r2SCAN+rVV10 gives Br8 Cd3 Cs2 in #12 a mean Bader basin volume (Cs) of 39.1 Å³, a mean Bader basin volume (Cd) of 17.2 Å³ and a mean Bader basin volume (Br) of 38.7 Å³. r2SCAN predicts that I1 In1 O8 Sc2 in #65 has a mean Bader basin volume (Sc) of 8.5 Å³, a mean Bader basin volume (In) of 11.9 Å³, a mean Bader basin volume (I) of 8.3 Å³ and a mean Bader basin volume (O) of 13.5 Å³. r2SCAN+rVV10 gives In2S3 in Cm a mean Bader basin volume (In) of 15.9 Å³ and a mean Bader basin volume (S) of 27.3 Å³. r2SCAN gives Li3Y2AlS6 in C2/m a mean Bader basin volume (Li) of 3.9 Å³, a mean Bader basin volume (Y) of 14.0 Å³, a mean Bader basin volume (Al) of 5.0 Å³ and a mean Bader basin volume (S) of 30.7 Å³. r2SCAN predicts that Bi1 Cs3 F6 in #14 has a mean Bader basin volume (Cs) of 37.4 Å³, a mean Bader basin volume (Bi) of 17.7 Å³ and a mean Bader basin volume (F) of 18.9 Å³. r2SCAN gives Mg2 Pd1 Sc3 in #65 a mean Bader basin volume (Sc) of 15.2 Å³, a mean Bader basin volume (Mg) of 22.2 Å³ and a mean Bader basin volume (Pd) of 38.4 Å³. r2SCAN+U+rVV10 gives C<sub>10</sub>H<sub>14</sub>MnO<sub>12</sub> in #15 a mean Bader basin volume (Mn) of 10.1 Å³, a mean Bader basin volume (H) of 3.4 Å³, a mean Bader basin volume (C) of 7.6 Å³ and a mean Bader basin volume (O) of 16.5 Å³. r2SCAN predicts that B4 Ru5 Zn2 in #55 has a mean Bader basin volume (Ru) of 14.1 Å³, a mean Bader basin volume (Zn) of 10.4 Å³ and a mean Bader basin volume (B) of 7.2 Å³. r2SCAN predicts that Cd2 H8 K3 Li1 in #164 has a mean Bader basin volume (K) of 21.5 Å³, a mean Bader basin volume (Li) of 4.1 Å³, a mean Bader basin volume (Cd) of 24.2 Å³ and a mean Bader basin volume (H) of 13.3 Å³. r2SCAN gives Zr4CuO2 in Cmcm a mean Bader basin volume (Zr) of 15.8 Å³, a mean Bader basin volume (Cu) of 21.4 Å³ and a mean Bader basin volume (O) of 10.8 Å³. r2SCAN predicts that Ba3LaO4 in C2/m has a mean Bader basin volume (Ba) of 25.2 Å³, a mean Bader basin volume (La) of 20.0 Å³ and a mean Bader basin volume (O) of 15.9 Å³. r2SCAN+rVV10 gives Ba1 Br8 In2 Th1 in #47 a mean Bader basin volume (Ba) of 27.7 Å³, a mean Bader basin volume (In) of 29.6 Å³, a mean Bader basin volume (Th) of 21.5 Å³ and a mean Bader basin volume (Br) of 36.8 Å³. r2SCAN+U gives Al1 F6 Mn1 Tl1 in #74 a mean Bader basin volume (Tl) of 32.8 Å³, a mean Bader basin volume (Mn) of 9.9 Å³, a mean Bader basin volume (Al) of 3.0 Å³ and a mean Bader basin volume (F) of 14.3 Å³. r2SCAN+rVV10 predicts that Ac2 Hf1 Rb2 S6 in #12 has a mean Bader basin volume (Rb) of 29.4 Å³, a mean Bader basin volume (Ac) of 25.1 Å³, a mean Bader basin volume (Hf) of 12.7 Å³ and a mean Bader basin volume (S) of 35.2 Å³. r2SCAN predicts that S4 Sc3 in #65 has a mean Bader basin volume (Sc) of 10.2 Å³ and a mean Bader basin volume (S) of 27.2 Å³. r2SCAN+rVV10 predicts that Cs2Sb4S7 in P21/c has a mean Bader basin volume (Cs) of 36.7 Å³, a mean Bader basin volume (Sb) of 25.5 Å³ and a mean Bader basin volume (S) of 31.0 Å³.